First-principles data

Within DFT-PBEsol, B2 Ga1 N2 P1 in P3m1, no. 156 (at 4 GPa) is found to have a m_e* of 0.42 m_e.